Simulation summary

When gaseous IrOBr3⁺ (doublet, cation of: tribromooxoiridium) is calculated with ωB97X-D3(BJ), the distance between Ir and O is 1.661 Å, the minimum Ir–Br distance between central atom and ligand is 2.292 Å, the longest centre–ligand distance r$_{max}$(Ir–Br) is 2.328 Å, the smallest ∠(Br–Ir–Br) is 96 deg, the largest ∠Br–Ir–Br is 112 deg and the minimum bond angle θ(Br–Ir–O) is 108 deg.
When gaseous IrOI (name: iodooxoiridium) is calculated with ωB97X-D3(BJ) (remark: a ground state's spin is unsure), the distance between Ir and O is 1.662 Å, the distance between Ir and I is 2.463 Å and the I–Ir–O valence angle is 139 deg.
We ran ωB97X-D3(BJ) on gaseous IrOF⁻ (doublet, anion of: fluorooxoiridium) and found that its distance between Ir and O is 1.704 Å, its distance between Ir and F is 1.915 Å and its F–Ir–O valence angle is 180 deg.
When the transition state of the gas-phase ligand exchange Ir(acac)(CO)2 + BH3 → IrH(CO)2 + BH2OC(CH3)(CHC(CH3)(O)) (singlet path, step 1 of 2; acac: acetylacetonate) is calculated with ωB97X-D3(BJ), the Ir–O separation for the bond that undergoes scission in the reaction is 2.08 Å, the Ir-O Mayer bond order (bond broken by the reaction) is 0.63, the B–H separation for the bond that undergoes scission in the reaction is 1.25 Å, the B-H Mayer bond order (bond broken by the reaction) is 0.84, the Ir–H separation for the bond created by the reaction is 2.09 Å and the Ir–H Mayer BO (bond made in the reaction) is 0.12.
We ran ωB97X-D3(BJ) on the transition state of the gas-phase protolysis Ir(acac)(CO)2 + HCOOH → Ir(HCOO)(CO)2 + Hacac (singlet path; Hacac: acetylacetone (enol), acac: acetylacetonate) and found that its bond-breaking Ir···O distance is 2.10 Å, its Mayer bond index of the breaking Ir···O bond is 0.38, its bond-breaking H···O distance is 1.22 Å, its Mayer bond index of the breaking H···O bond is 0.49, its incipient Ir–O bond distance is 2.12 Å and its Mayer bond order between the bond-forming Ir and O atoms is 0.35.
When gaseous IrOF4 (name: tetrafluorooxoiridium) is calculated with ωB97X-D3(BJ), the distance between Ir and O is 1.654 Å, the minimum Ir–F distance between central atom and ligand is 1.824 Å, the longest centre–ligand distance r$_{max}$(Ir–F) is 1.900 Å, the smallest ∠(F–Ir–F) is 87 deg, the largest ∠F–Ir–F is 167 deg and the minimum bond angle θ(F–Ir–O) is 96 deg.
When gaseous IrOCl3⁻ (doublet, anion of: trichlorooxoiridium) is calculated with ωB97X-D3(BJ) (remark: a ground state's spin is unsure), the distance between Ir and O is 1.694 Å, the minimum Ir–Cl distance between central atom and ligand is 2.269 Å, the longest centre–ligand distance r$_{max}$(Ir–Cl) is 2.331 Å, the smallest ∠(Cl–Ir–Cl) is 89 deg, the largest ∠Cl–Ir–Cl is 165 deg and the minimum bond angle θ(Cl–Ir–O) is 95 deg.
We ran ωB97X-D3(BJ) on the transition state of the gas-phase ligand exchange Ir(acac)(CO)2 + SiCl4 → IrCl(CO)2 + SiCl3OC(CH3)(CHC(CH3)(O)) (singlet path, step 2 of 2; acac: acetylacetonate) and found that its Ir–O separation for the bond that undergoes scission in the reaction is 2.25 Å, its Ir-O Mayer bond order (bond broken by the reaction) is 0.15, its Si–Cl separation for the bond that undergoes scission in the reaction is 2.35 Å, its Si-Cl Mayer bond order (bond broken by the reaction) is 0.65, its Ir–Cl separation for the bond created by the reaction is 2.37 Å and its Ir–Cl Mayer BO (bond made in the reaction) is 0.54.